DFT results

Task: estimate the r2SCAN meta-GGA result for ThPt15In2Sn2 (space group P2/m).
Answer: bulk elastic modulus 211 GPa

Q: What does r²SCAN+rVV10 give for Ag1 Al1 Ga1 Na1 O4 (space group P2/m)?
A: The bulk elastic modulus is 157 GPa.

Q: What does r²SCAN+U give for GeW2O6 (space group P21/c)?
A: The bulk elastic modulus is 247 GPa.

Q: What does r2SCAN meta-GGA give for Li3Ti5O8 (space group C2)?
A: The bulk elastic modulus is 190 GPa.